DFT-PBE gives BaPd(IO3)4 (P1, triclinic) a cell length a of 6.068 Å, a b lattice parameter of 7.552 Å, a unit-cell parameter c of 8.215 Å, an angle between the b and c axes of 105.18 degrees, an interaxial angle β of 95.38 degrees and an interaxial angle gamma of 112.78 degrees. Measurements on Cs2MgSn3Se8 (P212121) find a band gap of 1.92 eV (orthorhombic). DFT-PBEsol predicts that Cs2MgSn3Se8 (P212121) has a calculated minimum direct band gap of 1.18 eV.